First-principles data

## diffusion of the pair of substitutional S and a vacancy on Si sites along the (112)[1-10] symmetric tilt grain boundary in C11b WSi2
PBEsol results
remark: not checked against measurements
point-defect segregation energy from bulk WSi2 (negative if exothermic): -2.39 eV